[r2SCAN+rVV10] orthorhombic Ba₃Al₂Si₂(1 0 0) surface (Immm, No. 71), 10.6 Å film (remark: doubtful: it includes the strain energy of another functional's geometry): surface energy = 1.0 J/m²
[SCAN] rhombohedral ordered Hg₀.₅Cd₀.₅Se₀.₅Te₀.₅(112̄0) surface (R3m, No. 160), 6.8 Å film (remark: doubtful: it includes the strain energy of another functional's geometry): surface energy = 0.2 J/m²
[r²SCAN] cubic Mg₂Pb(1 1 1) surface (Fm3̄m, No. 225), 4.0 Å film (remark: doubtful: it includes the strain energy of another functional's geometry): surface energy = 0.5 J/m²
[r²SCAN] tetragonal Co₂NiSi₆(1 0 0) surface (I4/mmm, No. 139), 3.8 Å film: surface energy = 1.7 J/m²
[LDA] orthorhombic TiMo(1 0 0) surface (Cmmm, No. 65), 9.5 Å film (remark: doubtful: it includes the strain energy of another functional's geometry): surface energy = 2.8 J/m²
[r2SCAN+rVV10] monoclinic NiCu(0 0 1) surface (C2/m, No. 12), 12.6 Å film (remark: doubtful: it includes the strain energy of another functional's geometry): surface energy = 2.4 J/m²
[PBEsol] orthorhombic Ta₂O₅(1 0 0) surface (Pmmn, No. 59), 7.7 Å film: surface energy = 0.7 J/m²
[PBEsol] monoclinic InGaAlSb₃(0 1 0) surface (Cm, No. 8), 19.9 Å film: surface energy = 0.5 J/m²
[PBEsol+D3(BJ)] trigonal CaMg₂Bi₂(0001) surface (P3̄m1, No. 164), 7.6 Å film (remark: doubtful: it includes the strain energy of another functional's geometry): surface energy = 0.8 J/m²
[PBE+D3(BJ)] orthorhombic Mg₂ZnO₃(0 0 1) surface (Immm, No. 71), 9.1 Å film (remark: doubtful: it includes the strain energy of another functional's geometry): surface energy = 2.5 J/m²
[LAK] trigonal ordered CdS₀.₅Se₀.₅(112̄0) surface (P3m1, No. 156), 8.4 Å film (remark: doubtful: it includes the strain energy of another functional's geometry): surface energy = 0.4 J/m²
[PBEsol] rock-salt SrO (Fm-3m), (001) surface, 10.4 Å film (remark: doubtful: it includes the strain energy of another functional's geometry): surface energy = 0.6 J/m²
[r²SCAN] orthorhombic CsAlBr₄(1 0 0) surface (Pnma, No. 62), 12.6 Å film (remark: doubtful: it includes the strain energy of another functional's geometry): surface energy = 0.1 J/m²
[r²SCAN] PtNiAl2 (Pmn21), (100) surface, 8.2 Å film (remark: doubtful: it includes the strain energy of another functional's geometry): surface energy = 1.8 J/m²
[MACE-MPA-0 (machine-learned potential)] orthorhombic ZrNiSi₂(0 1 0) surface (Pmn2₁, No. 31), 11.4 Å film: surface energy = 2.0 J/m²
[PBE] orthorhombic ordered Ge₀.₅Si₀.₅O₂(0 1 0) surface (Cmmm, No. 65), 9.2 Å film (remark: doubtful: it includes the strain energy of another functional's geometry): surface energy = 1.0 J/m²
[PBE] rhombohedral K₄ZnP₂(112̄0) surface (R3̄m, No. 166), 5.7 Å film: surface energy = 0.2 J/m²
[PET-OMAD-S (machine-learned potential)] InGaAlN3 (P3m1), (11-20) surface, 4.9 Å film: surface energy = 1.7 J/m²
[PET-MAD-S 1.6 (machine-learned potential)] tetragonal ZrVSi(1 0 0) surface (P4/nmm, No. 129), 9.2 Å film: surface energy = 2.6 J/m²
[PBE] orthorhombic ordered Zr₀.₅Ti₀.₅Si(1 0 0) surface (Pmn2₁, No. 31), 5.6 Å film: surface energy = 1.8 J/m²
[PBEsol] orthorhombic TiSe(1 0 0) surface (Pnma, No. 62), 9.6 Å film: surface energy = 1.4 J/m²
[LDA] monoclinic Ga₂Ge₂O₇(0 0 1) surface (C2/c, No. 15), 4.6 Å film (remark: doubtful: it includes the strain energy of another functional's geometry): surface energy = 1.2 J/m²
[PBE] tetragonal MgHfN₂(1 1 0) surface (I4̄2d, No. 122), 3.4 Å film: surface energy = 1.6 J/m²
[RPBE] CdZn4SSe4 (Imm2), (100) surface, 6.0 Å film (remark: doubtful: it includes the strain energy of another functional's geometry): surface energy = 0.3 J/m²
[PET-MAD-S 1.6 (machine-learned potential)] orthorhombic Hf₃CN₂(0 1 0) surface (Immm, No. 71), 4.6 Å film: surface energy = 1.8 J/m²
[LDA] orthorhombic ordered Sn₀.₅Ge₀.₅O₂(0 1 0) surface (Cmmm, No. 65), 9.8 Å film (remark: doubtful: it includes the strain energy of another functional's geometry): surface energy = 1.4 J/m²
[MACE-MPA-0 (machine-learned potential)] trigonal PtCu₂(112̄0) surface (P3̄m1, No. 164), 6.7 Å film: surface energy = 1.7 J/m²
[PBE] rhombohedral CdPbSSe(112̄0) surface (R3m, No. 160), 8.2 Å film (remark: doubtful: it includes the strain energy of another functional's geometry): surface energy = 0.2 J/m²
[vdW-DF-cx] B2 TiRu(1 1 0) surface (Pm3̄m, No. 221), 12.9 Å film (remark: doubtful: it includes the strain energy of another functional's geometry): surface energy = 3.0 J/m²
[LDA] Ti2VCN2 (Immm), (010) surface, 6.2 Å film (remark: doubtful: it includes the strain energy of another functional's geometry): surface energy = 1.9 J/m²
[MACE-MPA-0 (machine-learned potential)] PtNiGa2 (P4/mmm), (110) surface, 8.5 Å film: surface energy = 0.6 J/m²
[PET-OMAD-S (machine-learned potential)] zinc-blende GaAs (F-43m), (110) surface, 8.0 Å film: surface energy = 0.6 J/m² [observed: surface energy 0.87 J/m² ((110) face, fracture energy, fracture experiments)]